Computed values

[r2SCAN+rVV10] amorphous SiO2 with 4.1 OH per nm², carrying the product of O-H* + WF6 → O-WF5* + HF, H2 adsorbed, 1.45 nm² cell (remark: one patch of a glass that a learned potential made; the reference surface relaxed to a lower form; the slab has a lower form): shortest adsorbate–surface H–O distance (H of the adsorbate, O of the surface) = 2.60 Å, net Bader charge on the adsorbed molecule = 0.00 e
[r2SCAN+rVV10] amorphous Al2O3 with 7.2 OH per nm², H2 adsorbed on a full inhibitor layer of benzotriazole (bound by benzotriazole + OH* → C6H4N3* + H2O; 3.6 per nm²), 1.11 nm² cell (remark: includes a surface proton's move; one patch of a glass that a learned potential made; the slab has a lower form): shortest adsorbate–surface H–O distance (H of the adsorbate, O of the surface) = 2.58 Å, net Bader charge on the adsorbed molecule = 0.00 e
[r2SCAN+rVV10] O-covered TiN(111) (1 ML O in the sites the next N layer would occupy), 1/3 of the O carrying H, tetrakis(dimethylamido)zirconium adsorbed, 0.93 nm² supercell (remark: a lower, reacted state exists): shortest adsorbate–surface H–O distance (H of the adsorbate, O of the surface) = 2.41 Å, net Bader charge on the adsorbed molecule = 0.02 e